DFT results

1. Ge substituting for one Si atom at a depth of 4.6 Å in Si-terminated NiSi2(111): rev-vdW-DF2 Ge z-coordinate relative to the top atoms of the clean slab (positive towards vacuum) -4.60 Å, Δr(Ge) relative to the lattice site 0.02 Å, shortest Ge–Ni distance 2.41 Å, shortest Ge–Si distance 2.73 Å, Bader effective charge of Ge 0.17 e, maximum host-atom displacement 0.06 Å